First-principles data

Within LAK on r²SCAN geometries, zinc-blende SiC (3C, F-43m) with 3.12% Te substitution on the C sublattice (1.5×10²¹ dopants/cm³) (periodic array of neutral dopants, at the undoped r2SCAN lattice, no spin-orbit coupling) (remark: not checked against measurements) is found to have an impurity scattering potential for electrons (rms matrix element times cell volume) at q = 1.44 Å⁻¹ and 0.00 eV from the conduction band edge of 210 eV Å³.